CsSbCl6 [No. 148] by PBE -> magnetic moment 0.00 Bohr magnetons per atom
Lu3GaO6 [No. 36] by PBE -> magnetic moment 0.00 Bohr magnetons per atom
Li5Zn2Al [No. 166] by PBE -> magnetic moment 0.00 Bohr magnetons per atom
CsClF2 [I4/mcm] by r2SCAN+rVV10 -> magnetic moment 0.00 Bohr magnetons per atom
Cs2LiSbS4 [No. 121] by r2SCAN+rVV10 -> magnetic moment 0.00 Bohr magnetons per atom
Sn2(BF4)ClF2 [No. 12] by r2SCAN+rVV10 -> magnetic moment 0.00 Bohr magnetons per atom
LiBOF2 [No. 33] by PBE -> magnetic moment 0.00 Bohr magnetons per atom
KY(CO3)2 [No. 15] by r2SCAN -> magnetic moment 0.00 Bohr magnetons per atom
MnF2 [No. 31] by r2SCAN+U -> magnetic moment 0.00 Bohr magnetons per atom
Li2MnF4 [Fd-3m] by r2SCAN+U -> magnetic moment 0.00 Bohr magnetons per atom
ordered PbMg0.5Cd0.5O3 [No. 146] by r2SCAN -> magnetic moment 0.00 Bohr magnetons per atom
CeNiGe [Pnma] by r2SCAN -> magnetic moment 0.00 Bohr magnetons per atom